Calculations on one impact of a neutral 5 eV H atom on HfO2(-111) (monoclinic, clean surface) (incident along the normal, aimed at a point 0.1 Å from the highest Hf atom, on a line that passes 1.69 Å from O at the top and 0.10 Å from Hf 0.9 Å below the top, slab at 0 K, at the moment of the greatest force on the projectile) with r2SCAN molecular dynamics (remark: one trajectory, not a mean) yield an instantaneous force on the projectile of 20.5 eV/Å, a r_NN(projectile–Hf) of 1.25 Å, a projectile depth below the topmost host atom (negative if above) of -0.34 Å and an E_kin of the projectile of 0.06 eV.

Calculations on one impact of a neutral 30 eV Ar atom on graphite(0001) (incident along the normal, aimed at a point 0.1 Å from the highest C atom, on a line that passes 0.10 Å from C at the top and 1.36 Å from C at the top, slab at 0 K, at the moment of the greatest force on the projectile) with r2SCAN molecular dynamics (remark: one trajectory, not a mean) yield an instantaneous force on the projectile of 26.8 eV/Å, a r_NN(projectile–C) of 1.45 Å, a projectile depth below the topmost host atom (negative if above) of -1.11 Å and an E_kin of the projectile of 9.41 eV.